crystal & system & method & remark & quadrupole coupling C_Q of ¹⁷O [MHz] \\
\hline
amorphous InGaZnO4 of low density (5.53 g/cm³) & O atom (bonded to 3 In and 1 Zn at 2.01 to 2.42 Å), defect-free, quenched sample 8 & HSE06 on r2SCAN geometries & such values missed their lab check; a learned potential made the glass & -2.29 \\